Computed values

Compound & Symmetry & Functional & Result \\
\hline
Br5MnPbRb & C2/c & r2SCAN + SOC & m_orb(Mn) for M ∥ [1 0 0.23] 0.015 μ_B; m_orb(Mn) for M ∥ b 0.013 μ_B \\
MgCd2O3 & Cc & r²SCAN & √⟨u²⟩ per Cartesian component for Mg at 298 K 0.090 angstrom; √⟨u²⟩ per Cartesian component for Cd at 298 K 0.105 angstrom; √⟨u²⟩ per Cartesian component for O at 298 K 0.100 angstrom \\